First-principles data

formula, symmetry, case, method, remark, result
CaZr₂₀Nb₆N₂₇ (calcium zirconium niobium nitride), "Fm3̄m, #225", "neutral V(N), N-rich", r²SCAN, -, E_f 0.6 eV
TaW2ReS8, Cm, -, HSE, -, calculated bandgap 1.3 eV
Ac₂GaN₃ (actinium gallium nitride), "Cmc2₁, #36", -, r2SCAN+rVV10, -, ΔEf -1.1 eV/atom
K2CuAlAs2, Ibam, -, r2SCAN+rVV10, -, D_calc 3.82 g/cm3; ΔE vs. competing phases 36 meV atom⁻¹; E_coh per atom 3.18 eV/atom
CrNbMo₂O₁₀ (chromium niobium molybdenum oxide), "P4/n, #85", -, r2SCAN+U, -, magnetization M 0.0 Bohr magnetons per atom
PdHfF₈ (palladium hafnium fluoride), "C2/c, #15", (100) surface plane, "HSE06, as a correction to r2SCAN+rVV10", -, ionization energy I from DFT-HSE06 11.43 eV; electron affinity χ of the lowest-energy surface calculated with HSE06 7.80 eV
Rh₃Cd₂P (rhodium cadmium phosphide), "P4₁32, #213", -, r²SCAN, -, D_calc 10.10 g/cm3; ΔE vs. competing phases 18 meV atom⁻¹; E_coh per atom 4.13 eV/atom; density of states at the Fermi energy 0.17 per eV per atom
Yb₃SiO, "Pnma, #62", (100) surface plane, r2SCAN+rVV10, -, surface energy per unit area 1.1 J/m²
NaSrCu₂ScTiS₆, "P2₁, #4", -, HSE, -, calculated direct band gap 1.25 eV; calculated band gap including spin-orbit coupling 1.12 eV
BeScB3O7, C2221, (110) surface, r²SCAN, -, surface energy per unit area 0.8 J/m²
Mg-Ni-Pt-Zn compound MgNi₂Pt₉Zn₄, "Pmmm, #47", (101) surface plane, r²SCAN, "on the MgNiPt5Zn side of (101), O next to Mg, H to Pt", r²SCAN barrier height ΔE‡ for dissociating adsorbed H₂O 0.79 eV; ETS for H₂O dissociation in r2SCAN -0.01 eV
InBrCl₂, "C2/m, #12", -, r2SCAN+rVV10, -, electron effective mass 0.48 m_e